Calculated properties

Within DFT-PBE, LiOsPb2O6 (Fm-3m) is found to have a formation energy of -1.21 eV/atom.

VTiHfN<sub>3</sub> (P-3m1) (P-3m1 order with 0% unlike pairs) was studied in r2SCAN+rVV10 (remark: doubtful: it includes the strain energy of another functional's geometry), where its formation energy equals -1.75 eV/atom.

A sheet of ordered W<sub>0.5</sub>Mo<sub>0.5</sub>S<sub>2</sub> was studied in PET-MAD-S 1.6 (machine-learned potential), where its formation energy equals -0.96 eV/atom.

MnMgTe<sub>2</sub> (Cm) was studied in MACE-MPA-0 (machine-learned potential), where its formation energy equals -0.53 eV/atom.

ordered Sn<sub>0.25</sub>Si<sub>0.75</sub> (Fmm2) was studied in DFT (r2SCAN) (remark: doubtful: it includes the strain energy of another functional's geometry), where its formation energy equals 0.21 eV/atom.

Within SevenNet-0 (machine-learned potential), Pb2NI (R-3m) is found to have a formation energy of 0.11 eV/atom.

Within DFT (LDA), a sheet of SnSb2Te4 is found to have a formation energy of -0.11 eV/atom.

Within WC, Sc<sub>2</sub>YLaO<sub>6</sub> (P3m1) (remark: doubtful: it includes the strain energy of another functional's geometry) is found to have a formation energy of -3.57 eV/atom.